DFT results

r2SCAN gives a neutral Ga antisite on the Al site (Ga_Al) (site 2 of 2) in tetragonal InGa2Al5N8 (P-4m2) (simulation box of 32 atoms) a computed widest gap near the Fermi level of 2.918 eV and a computed gap between filled and empty levels of 2.918 eV.
PBEsol predicts that Al on the Ge site (Al_Ge) (site 2 of 2) in tetragonal Y8Ge5S (I-4) (site fraction 1/10) has a substitution energy of 1.6 eV.
vdW-DF2 gives Re on the Si site (Re_Si) in SrSi2-type barium disilicide (site fraction 1/16) (remark: doubtful: it includes the strain energy of another functional's geometry) a substitution energy of 1.1 eV.
r²SCAN+rVV10 predicts that Mo on the Si site (Mo_Si) in eta-Fe5Si3 (site fraction 1/12) (remark: doubtful) has a density of states within about 0.4 eV of the Fermi level of 0.669 states/eV per atom, a spin polarisation near the Fermi level of -48.94 %, a net spin moment of the cell of 35.8 μB and a largest spin moment on one atom of 2.417 μB.
PBEsol predicts that monoclinic scandium niobate(1 0 0) (C2/m) (film thickness 12.3 Å) has an ionization potential of 7.6 eV.
r2SCAN gives P on the O site (P_O) (site 4 of 4) in barytocalcite BaCaC2O6 (site fraction 1/24) (remark: doubtful: the cell isn't fully relaxed) a net spin moment of the cell of 1 μB and a largest spin moment on one atom of 0.232 μB.
r2SCAN predicts that a neutral vacant Ru site (Va_Ru) in tetragonal MgRu2Sn2 (P4/mbm) (simulation box of 30 atoms) has a density of states within about 0.4 eV of the Fermi level of 0.364 states/eV per atom.
PET-OMat-S (machine-learned potential) gives a neutral Cr interstitial in AuInCr4S8 (F-43m) (28-atom cell, from the pure elements) a formation energy of 1.8 eV.